Q: What does DFT (PBEsol) give for the lanthanum yttrium niobium oxide LaYNb$_2$O$_8$ (C2) (+4.5% shear strain between [100] and [010])?
A: The m$_h$* (harmonic average over directions) is 1.808 m₀, the strain energy is 4.324 meV/atom and the shear stress component is 2.369 GPa.

Task: estimate the DFT (LDA) result for ordered SnS$_{0.25}$Se$_{1.75}$ (C2) (remark: doubtful: it relaxed to a cell whose proportions differ from the given one's by over 8%).
Answer: m$_h$* (harmonic average over directions) 0.302 m₀

Q: What does r2SCAN+rVV10 give for AlB$_2$N$_3$ (Fmm2)?
A: The m$_h$* (harmonic average over directions) is 1.101 m₀.

Task: estimate the DFT (r2SCAN) result for ordered Mg$_{0.2}$Zn$_{0.8}$O (R3m) (-0.5% biaxial strain in the (0001) plane).
Answer: m$_h$* (harmonic average over directions) 0.719 m₀

Q: What does DFT (PBE) give for the lead tin titanium oxide Pb$_3$SnTi$_2$O$_9$ (Pmm2) (remark: doubtful)?
A: The m$_h$* (harmonic average over directions) is 0.656 m₀.

Task: estimate the DFT (PBE) result for SnGe$_2$N$_4$ (R3m) (remark: doubtful).
Answer: m$_h$* (harmonic average over directions) 0.884 m₀

Task: estimate the DFT (PBE) result for In2O3 (P-3m1) (remark: doubtful).
Answer: m$_h$* (harmonic average over directions) 0.255 m₀

Experiment gives PbTe (Fm-3m) a hole mass of 0.2 m_e (overall value).
Q: What does DFT (LDA) give for PbTe (Cmcm) (remark: doubtful)?
A: The m$_h$* (harmonic average over directions) is 0.121 m₀.

Task: estimate the DFT (PBEsol) result for the silver tantalum niobium oxide Ag$_2$TaNbO$_6$ (R3).
Answer: m$_h$* (harmonic average over directions) 1.747 m₀

Task: estimate the DFT (r2SCAN) result for PbCsBrCl$_2$ (P4/mmm) (+2.25% uniaxial strain along [001], other dimensions held).
Answer: m$_h$* (harmonic average over directions) 0.200 m₀

When unstrained SiC (alpha, wurtzite, P63mc) is measured, the hole mass is 1 m_e (300 K).
Task: estimate the r2SCAN+rVV10 result for SiC (P$\bar{6}$m2) (+2% uniaxial strain along [1-100], other dimensions held) (remark: doubtful).
Answer: m$_h$* (harmonic average over directions) 0.749 m₀

Q: What does PBE+D3(BJ) give for ordered SnS$_{0.5}$Se$_{1.5}$ (P3m1) (-1.5% biaxial strain in the (0001) plane) (remark: doubtful)?
A: The m$_h$* (harmonic average over directions) is 0.508 m₀.

Q: What does DFT (PBE) give for SnGeS4 (I-4) (+2.4% uniaxial strain along [100], other dimensions held) (remark: doubtful)?
A: The m$_h$* (harmonic average over directions) is 1.456 m₀.

Task: estimate the DFT (PBEsol) result for B$_3$NP$_2$ (P3m1).
Answer: m$_h$* (harmonic average over directions) 0.308 m₀, Hill-averaged shear modulus G$_H$ 153.9 GPa, Young's modulus E in the Hill approximation 366.8 GPa, elastic stiffness c11 376.6 GPa and elastic stiffness c12 121.5 GPa

Q: What does rev-vdW-DF2 give for the magnesium tin zinc oxide MgSnZn$_2$O$_4$ (Cm) (+4.5% uniaxial strain along [001]) (remark: doubtful)?
A: The m$_h$* (harmonic average over directions) is 1.374 m₀.

Q: What does DFT (PBEsol) give for InScAl4N6 (Cm)?
A: The m$_h$* (harmonic average over directions) is 1.305 m₀.

Q: What does DFT (PBE) give for the potassium bismuth zirconium oxide KBiZr$_2$O$_6$ (Pmm2) (+3.6% uniaxial strain along [010]) (remark: doubtful)?
A: The m$_h$* (harmonic average over directions) is 1.944 m₀.

Task: estimate the revPBE+D3(BJ) result for ordered Ga$_{0.25}$Al$_{0.75}$As (Cm) (+4.5% shear strain between [001] and [010]).
Answer: m$_h$* (harmonic average over directions) 0.237 m₀

Task: estimate the DFT (LDA) result for B3Ta3N8 (Pm) (remark: doubtful).
Answer: m$_h$* (harmonic average over directions) 1.050 m₀

Q: What does MS2 give for Al$_2$InAsSb$_2$ (P3m1) (remark: doubtful: the gap is so narrow that the bands may be inverted)?
A: The m$_h$* (harmonic average over directions) is 0.149 m₀.

Task: estimate the vdW-DF-C09 result for MoSSe (P$\bar{6}$m2) (+3% biaxial strain in the (0001) plane, other dimensions held) (remark: doubtful: the gap is so narrow that the bands may be inverted).
Answer: m$_h$* (harmonic average over directions) 0.716 m₀

Task: estimate the DFT (PBE) result for Li$_2$CS$_3$ (C2/m) (remark: doubtful).
Answer: m$_h$* (harmonic average over directions) 1.000 m₀

Q: What does DFT (PBE) give for the strontium hafnium titanium oxide Sr$_2$HfTiO$_6$ (Pmm2) (remark: doubtful)?
A: The m$_h$* (harmonic average over directions) is 1.402 m₀.

Task: estimate the DFT (r2SCAN) result for ScAsO$_4$ (I$\bar{4}$) (remark: doubtful).
Answer: m$_h$* (harmonic average over directions) 3.418 m₀